DFT results

bare monoclinic ZrO2(-111), C atom (bonded to 3 H and N; C-N 1.46 Å) of intact adsorbed Zr(NMe2)4, coverage 0.75 per nm² by HSE06 ΔSCF on r²SCAN+rVV10 geometries (remark: its lab check passed, but had no case like this; at best metastable, as a reacted form is lower) => BE(C 1s) relative to E_vac of the surface prior to adsorption (single-line experimental calibration) 290.74 eV
AlN(0001) with 0.75 F per top-layer Al atom, C atom (bonded to 3 H and Al) of intact adsorbed AlMe2Cl, coverage = 1.00/nm2 by r²SCAN ΔSCF on r²SCAN+rVV10 geometries (remark: its lab check passed, but had no case like this; the slab has an unscreened polarization field; the slab's own field lowers the top's lines by roughly 0.55 eV against the substrate's; at best metastable, as a reacted form is lower; a bond of the surface opens) => BE(C 1s) relative to E_vac of the surface prior to adsorption (single-line experimental calibration) 289.55 eV